Simulation summary

## CH2NH2(a) → CH2NH(a) + H(a) on the Si-terminated (112) face of the tetragonal polymorph of WSi2
optB88-vdW//rev-vdW-DF2 results
remark: the same calculation in rev-vdW-DF2 missed its lab check
energy barrier for the surface reaction from the adsorbed initial state: 1.03 eV

## the gas-phase dissociative ionization e⁻ + TaCl(NH2) → TaCl + NH2⁺ + 2 e⁻
B2GP-PLYP-D3(BJ)//ωB97X-D3(BJ) results
remark: not checked against measurements; a ground state's spin is unsure; spin-contaminated
Eth (thermochemical, 0 K): 15.75 eV